DFT results

[r²SCAN] tetragonal LaHf2Pd9 (P4/mmm), neutral palladium vacancy (site 3 of 4), 24-site supercell, all Δμ = 0 relative to the elemental phases: formation energy = 2.37 eV
[r²SCAN] trigonal MgCd4Zn3O8 (P3m1), neutral zinc vacancy (site 2 of 3), 48-site supercell, all Δμ = 0 relative to the elemental phases: formation energy = 5.57 eV
[BEEF-vdW] trigonal Ta3CrAl2C2 (P3m1), neutral aluminum antisite on the tantalum site (site 3 of 3), 32-site supercell, all Δμ = 0 relative to the elemental phases (remark: doubtful: it includes the strain energy of another functional's geometry): formation energy = 1.53 eV
[SOGGA] tetragonal Y2Pt2Bi (P4/mbm), neutral yttrium antisite on the platinum site, 30-site supercell, all Δμ = 0 relative to the elemental phases (remark: doubtful: it includes the strain energy of another functional's geometry): formation energy = 2.11 eV
[r2SCAN+D3(BJ)-ATM] SrAgO2 (P4/mmm), neutral Sr vacancy, 32-atom cell, from the pure elements: formation energy = 7.61 eV
[SevenNet-0 (machine-learned potential)] hexagonal BaPd2Al9 (P6/mmm), neutral palladium vacancy, 24-site supercell, all Δμ = 0 relative to the elemental phases: formation energy = 2.18 eV
[r2SCAN-L] monoclinic Nb4Pt5Ge5 (C2), neutral platinum vacancy (7-fold site), 28-site supercell, all Δμ = 0 relative to the elemental phases (remark: doubtful: it includes the strain energy of another functional's geometry): formation energy = 2.13 eV
[PBEsol] tetragonal LaRhPdSi2 (I-4m2), neutral palladium vacancy, 25-site supercell, all Δμ = 0 relative to the elemental phases: formation energy = 2.12 eV
[HSE06] rhombohedral Mg2Pd3Si (R-3m), neutral silicon vacancy, 24-site supercell, all Δμ = 0 relative to the elemental phases (remark: doubtful: it includes the strain energy of another functional's geometry): formation energy = 2.60 eV
[BEEF-vdW] cubic LaMn7O12, neutral oxygen vacancy, 40-site supercell, all Δμ = 0 relative to the elemental phases (remark: doubtful: it includes the strain energy of another functional's geometry): formation energy = 3.84 eV
[rev-vdW-DF2] orthorhombic SrMg4Zn (Pmma), neutral magnesium vacancy (next to 8 Mg, 2 Sr and 2 Zn), 24-site supercell, all Δμ = 0 relative to the elemental phases (remark: doubtful: it includes the strain energy of another functional's geometry): formation energy = 0.80 eV
[PBEsol] orthorhombic YGeBi (Cmcm), neutral bismuth vacancy, 30-site supercell, all Δμ = 0 relative to the elemental phases (remark: doubtful): formation energy = -0.46 eV
[SevenNet-0 (machine-learned potential)] tetragonal La2SbSe (P4/mmm), neutral lanthanum vacancy (next to 4 Sb and 2 Se), 32-site supercell, all Δμ = 0 relative to the elemental phases: formation energy = 2.70 eV
[PET-OMat-S+D3(BJ) (machine-learned potential)] triclinic copper titanate (P-1), neutral titanium vacancy, 30-site supercell, all Δμ = 0 relative to the elemental phases: formation energy = 10.77 eV
[HSE06] MgYPd2 (P4/mmm), neutral Mg vacancy, 32-atom cell, from the pure elements (remark: doubtful: it includes the strain energy of another functional's geometry): formation energy = 2.03 eV
[PBEsol] monoclinic PbSnS2 (C2/m), neutral tin vacancy (site 1 of 3), 48-site supercell, all Δμ = 0 relative to the elemental phases: formation energy = 1.09 eV
[HSE06] Sc4RuInGa2 (R-3m), neutral In-on-Sc antisite (8-fold site), 32-atom cell, from the pure elements (remark: doubtful: it includes the strain energy of another functional's geometry): formation energy = 1.81 eV
[HSE06] tetragonal Ca2Mg5Y (I4/mmm), neutral calcium vacancy, 32-site supercell, all Δμ = 0 relative to the elemental phases (remark: doubtful: it includes the strain energy of another functional's geometry): formation energy = 1.38 eV
[PBEsol] Ge6SSeTe4 (Pm), neutral Ge vacancy (next to 2 S, 2 Se and 2 Te), 24-atom cell, from the pure elements: formation energy = 0.28 eV
[HSE06] LiTiNO (Pmmn), neutral N vacancy, 32-atom cell, from the pure elements (remark: doubtful: it includes the strain energy of another functional's geometry): formation energy = 2.94 eV
[PBEsol] CaMgP2Se6, neutral Mg-on-P antisite in a sheet, 30-atom cell, from the pure elements: formation energy = 1.92 eV
[vdW-DF3-opt2] monoclinic Mo4S2Se5Te (Pm), neutral tellurium antisite on the molybdenum site (next to 1 S, 3 Se and 2 Te), 24-site supercell, all Δμ = 0 relative to the elemental phases (remark: doubtful: it includes the strain energy of another functional's geometry): formation energy = 4.91 eV
[rVV10] monoclinic Pb6S4SeTe (Cm), neutral lead vacancy (next to 5 S), 36-site supercell, all Δμ = 0 relative to the elemental phases: formation energy = 2.62 eV
[SG4] Hf4BN3 (Pm-3m), neutral B vacancy, 32-atom cell, from the pure elements: formation energy = 0.92 eV
[optB88-vdW] tetragonal Ba2SrAg2 (P4/mbm), neutral barium antisite on the strontium site, 30-site supercell, all Δμ = 0 relative to the elemental phases (remark: doubtful: it includes the strain energy of another functional's geometry): formation energy = 0.07 eV
[r²SCAN] Cs2Sr2PAs (P4mm), neutral Cs vacancy (next to 1 P), 24-atom cell, from the pure elements: formation energy = 2.06 eV
[r²SCAN] tetragonal Ti2Ir2Sn (P4/mbm), neutral iridium vacancy, 30-site supercell, all Δμ = 0 relative to the elemental phases: formation energy = 2.45 eV
[optB86b-vdW] In7GaP6As2 (Pm), neutral As-on-P antisite (site 1 of 6), 32-atom cell, from the pure elements (remark: doubtful: it includes the strain energy of another functional's geometry): formation energy = 0.14 eV
[HSE06] tetragonal MgB2S4 (I4/m), neutral sulfur vacancy, 56-site supercell, all Δμ = 0 relative to the elemental phases (remark: doubtful: it includes the strain energy of another functional's geometry): formation energy = 3.72 eV
[LDA] triclinic barium cadmium pyrophosphate (P-1), neutral phosphorus vacancy (site 1 of 2), 44-site supercell, all Δμ = 0 relative to the elemental phases (remark: doubtful: it includes the strain energy of another functional's geometry): formation energy = 10.49 eV
[r²SCAN] monoclinic CoNi4Cu3 (P2/m), neutral nickel vacancy (next to 4 Co, 2 Cu and 6 Ni), 32-site supercell, all Δμ = 0 relative to the elemental phases: formation energy = 1.66 eV
[r²SCAN] tetragonal Ga2AlPSb2 (I-4m2), neutral antimony antisite on the gallium site, 30-site supercell, all Δμ = 0 relative to the elemental phases: formation energy = 1.67 eV